DFT results

* model Cu native oxide (Cu2O(100), [μ-OH] = 5.6 nm⁻²) vs. a-SiO2 ([OH] = 4.1 nm⁻²), initial uptake of tricarbonyl(1,3-cyclohexadiene)ruthenium with no inhibitor, precursor partial pressure 10 Pa: transition-state theory on rev-vdW-DF2//r2SCAN+rVV10 (no better than guessing on published processes) (remark: this method missed its lab check on sticking probabilities; first steps on ideal surfaces, not a film's selectivity; one patch of a glass that a learned potential made; the limits are for a further step that takes 1 s or no time; the slab has a lower form; this approach missed its lab check on selectivity; uptake on SiO2 may be too low) lower limit of log10 of the uptake rate on oxidised Cu over that on SiO2 (150 °C) -9.3, lower limit of log10 of the uptake rate on oxidised Cu over that on SiO2 (250 °C) -7.5, lower limit of log10 of the uptake rate on oxidised Cu over that on SiO2 (350 °C) -6.3, upper limit of log10 of the uptake rate on oxidised Cu over that on SiO2 (150 °C) 0.0, upper limit of log10 of the uptake rate on oxidised Cu over that on SiO2 (250 °C) 1.9, upper limit of log10 of the uptake rate on oxidised Cu over that on SiO2 (350 °C) 1.3